With r²SCAN, we obtain for Al at the Σ13 (510)[001] symmetric tilt grain boundary in fcc Cu (substituting for Cu 2.8 Å from the boundary plane, one solute atom per 0.98 nm²) (remark: this method missed its lab check) a segregation energy from a substitutional site in bulk Cu (negative if bound) of 0.00 eV.